Computed values

Crystal & Space group & Theory & Result \\
\hline
Ge$_4$Ir$_5$La$_2$ & Fmmm & r2SCAN & volume-normalized absorption cross section of a small nanosphere in water (400–700 nm) 18 μm²/μm³; volume-normalized absorption cross section of a small nanosphere in water (700–1350 nm) 4.3 μm²/μm³ \\
W2MoSe2S4 & P3m1 & r2SCAN+rVV10 & convex hull distance ΔE$_{hull}$ 41 meV atom⁻¹; energy of cohesion 5.32 eV/atom; density ρ 7.10 g/cc; energy of formation including the spin-orbit interaction -0.804 eV/atom \\
CoZn$_2$Zr & Cmcm & r2SCAN + spin-orbit coupling & m$_{orb}$(Co) for M ∥ b 0.072 Bohr magnetons; local orbital moment on Co for spin quantisation along the a axis 0.060 Bohr magnetons \\
F$_6$NaRb$_2$V & R$\bar{3}$m & r2SCAN+U & VBM offset between the two spin channels 3.43 eV; absolute difference between majority- and minority-spin CBM energies 1.24 eV \\
B$_2$Fe$_2$O$_7$Sr & R32 & HSE06 & magnitude of the largest Fe magnetic moment within atomic spheres 3.72 Bohr magnetons \\
Ga$_2$Mg$_2$Pd$_3$ & C2/m & r2SCAN & single-crystal elastic constant C44 6.4 GPa; single-crystal elastic constant C55 9.3 GPa; single-crystal elastic constant C66 48.1 GPa; single-crystal elastic constant C15 -4.4 GPa; single-crystal elastic constant C25 3.2 GPa; single-crystal elastic constant C35 1.1 GPa \\
Sc3AuAl2 & P4/mmm & r2SCAN & V$_{zz}$(Al) 0.14 ×10²¹ V/m²; EFG asymmetry parameter η at the Al site 0.00; Al quadrupolar coupling magnitude 0.503 MHz; highest ν$_{NQR}$(Al) 0.151 MHz \\
C$_9$H$_{12}$CuN$_4$O$_6$ & P$\bar{1}$ & r2SCAN+rVV10 & hole effective mass along [011] 6.6 mₑ \\